Crystal & Space group & System & Functional & Result \\
\hline
LiInAsCl & P-6m2 & using the LiInPCl cell parameters & GGA-PBE & mean distance to the nearest neighbour 2.458 Å; mean distance from the As site to its 2 nearest neighbours 2.458 Å \\
Hf2V3N5 & R-3m & (0001) plane strained biaxially by +1.6%, remaining dimensions unchanged & GGA-PBEsol & mean distance to the nearest neighbour 2.138 Å; shortest distance from N to its first shell of neighbours 2.096 Å; longest distance from N to its first shell of neighbours 2.235 Å \\
ZnCdSi & Fmmm & on the lattice of CuCdSi & GGA-PBEsol & mean distance to the nearest neighbour 2.552 Å; mean distance from the Zn site to its 10 nearest neighbours 2.637 Å \\
CuC2N2S2 & P-1 & (010) plane strained biaxially by +2%, remaining dimensions unchanged & PBE+D3(BJ) & mean distance to the nearest neighbour 1.408 Å; shortest distance from C to its first shell of neighbours 1.183 Å; longest distance from C to its first shell of neighbours 1.183 Å \\